{"formula": "monoclinic Hf5TiN6", "sg": "C2/m, no. 12", "case": "dilute O dopant", "xc": "DFT (r2SCAN)", "heat of solution of oxygen on the nitrogen sublattice [eV]": -4.07, "enthalpy of solution of O substituting for N at the solubility limit [eV]": 1.18, "volume change per O atom substituting for N [Å^3]": 1.0}
{"formula": "triclinic KAg3Ru2(SO4)6", "sg": "P-1, no. 2", "xc": "hybrid DFT (HSE06)", "theoretical lowest direct bandgap [eV]": 1.66}
{"formula": "monoclinic LiLa2NbO6", "sg": "P2_1/c, no. 14", "case": "(011) facet", "xc": "DFT (r2SCAN)", "surface energy [J/m2]": 0.9}
{"formula": "LiMgPt2", "sg": "Fm-3m", "case": "neutral Mg vacancy", "xc": "DFT (r2SCAN)", "change in net magnetic moment per vacancy [μB]": 0.00}
{"formula": "orthorhombic BaAg2GeS4", "sg": "Ama2, no. 40", "case": "(100) facet", "xc": "r2SCAN+rVV10", "surface energy [J/m2]": 0.6}
{"formula": "cubic MgZr3N4", "sg": "Pm-3m, no. 221", "case": "wavelength: 633, thickness: 10", "xc": "r2SCAN, for the best-conducting or the mean polarisation", "lowest plasmon energy for the electric field along the most conductive direction or averaged over directions [eV]": 2.51}
{"formula": "triclinic K2CoCr4O14·2H2O", "sg": "P-1, no. 2", "xc": "r2SCAN+U", "B0 [GPa]": 27}
{"formula": "monoclinic CaLuScZrS6", "sg": "C2, no. 5", "xc": "DFT (r2SCAN)", "ε_static (point-charge screening)": 15.8}
{"formula": "monoclinic ZnBeSnGeN4", "sg": "Pc, no. 7", "xc": "hybrid DFT (HSE06)", "theoretical band gap Eg [eV]": 2.8}
{"formula": "triclinic Tl3In5(OH)16F8", "sg": "P-1, no. 2", "xc": "HSE06+D3", "average volume per atom [Å3/atom]": 11}
{"formula": "tetragonal GaAl4As5", "sg": "I-4, no. 82", "xc": "r2SCAN+rVV10", "volumetric mass density [g/cm3]": 4.04, "decomposition energy (negative if stable) [meV/atom]": 2, "E_coh [eV atom⁻¹]": 3.90}
{"formula": "tetragonal Mn3Ge5", "sg": "P-4n2, no. 118", "xc": "DFT (r2SCAN)", "B0 [GPa]": 69}